Computed values

r2SCAN+U and HSE06 gives Zn2MnTa2O8 in C2/c a maximum polar LO phonon wavenumber of 847 cm-1. r2SCAN predicts that SrMgNiH4 in P213 has a maximum polar LO phonon wavenumber of 1603 cm-1. r2SCAN gives BaSi2O5 in Pnma a maximum polar LO phonon wavenumber of 1175 cm-1. r2SCAN gives antifluorite Ca2Si a maximum polar LO phonon wavenumber of 292 cm-1. r2SCAN predicts that La4NS3Cl3 in P63mc has a maximum polar LO phonon wavenumber of 505 cm-1. r2SCAN predicts that Ca4Al2Si2O11 in C2 has a maximum polar LO phonon wavenumber of 1142 cm-1. r2SCAN and r2SCAN+rVV10 predicts that Ca5Al2Sb6 in Pbam has a maximum polar LO phonon wavenumber of 310 cm-1. r2SCAN gives orthorhombic Sr2Ge in Pnma a maximum polar LO phonon wavenumber of 170 cm-1. r2SCAN gives Ba2HfSnO6 in Fm-3m a maximum polar LO phonon wavenumber of 698 cm-1. r2SCAN gives Li8SiO6 in P63cm a maximum polar LO phonon wavenumber of 991 cm-1. r2SCAN predicts that Rb2KInF6 in I4/m (remark: has imaginary modes) has a maximum polar LO phonon wavenumber of 492 cm-1. r2SCAN gives ZnGa2SeS3 in P1 a maximum polar LO phonon wavenumber of 387 cm-1. r2SCAN and r2SCAN+rVV10 predicts that BiSbTe2S in R3m has a maximum polar LO phonon wavenumber of 229 cm-1. r2SCAN+U and HSE06 predicts that rhombohedral perovskite LaCrO3 has a maximum polar LO phonon wavenumber of 726 cm-1. r2SCAN+U+rVV10 and HSE06 gives saltonseaite (K3NaMnCl6) a maximum polar LO phonon wavenumber of 260 cm-1. r2SCAN predicts that Cu4TiTe4 in I-42m has a maximum polar LO phonon wavenumber of 285 cm-1. r2SCAN and r2SCAN+rVV10 gives Mg3Si4O10(O2) in Cc a maximum polar LO phonon wavenumber of 1166 cm-1. r2SCAN gives α-Zn2V2O7 a maximum polar LO phonon wavenumber of 997 cm-1. r2SCAN and r2SCAN+rVV10 predicts that Ba2ZnSbAs in P21/m has a maximum polar LO phonon wavenumber of 267 cm-1. r2SCAN+U+rVV10 and HSE06 predicts that Fe(CO3)(O2) in P1 has a maximum polar LO phonon wavenumber of 1578 cm-1. r2SCAN gives YMgScS4 in Imma a maximum polar LO phonon wavenumber of 396 cm-1. r2SCAN+U and HSE06 predicts that sidorenkite (Na3Mn(CO3)(PO4)) has a maximum polar LO phonon wavenumber of 1581 cm-1. r2SCAN+U and HSE06 predicts that MnCr2SnO6 in R3 has a maximum polar LO phonon wavenumber of 704 cm-1. r2SCAN and r2SCAN+rVV10 predicts that CH3O3PSn in P21/c has a maximum polar LO phonon wavenumber of 3118 cm-1. r2SCAN and r2SCAN+rVV10 gives BaAgP in P63/mmc a maximum polar LO phonon wavenumber of 261 cm-1. r2SCAN predicts that AgP2 in P21/c has a maximum polar LO phonon wavenumber of 452 cm-1. r2SCAN+U+rVV10 and HSE06 predicts that ungemachite (K3Na8Fe(NO3)2(SO4)6·6H2O) has a maximum polar LO phonon wavenumber of 3557 cm-1. r2SCAN and r2SCAN+rVV10 gives As2Se3 in C2/m a maximum polar LO phonon wavenumber of 255 cm-1. r2SCAN gives Cu2HgO4 in I41/a a maximum polar LO phonon wavenumber of 686 cm-1. r2SCAN+U and HSE06 predicts that CrP2O8 in C2/c has a maximum polar LO phonon wavenumber of 1269 cm-1. r2SCAN gives KHSeO3 in P-1 a maximum polar LO phonon wavenumber of 3192 cm-1. r2SCAN+U+rVV10 and HSE06 gives CoBr2 in P-3m1 a maximum polar LO phonon wavenumber of 224 cm-1.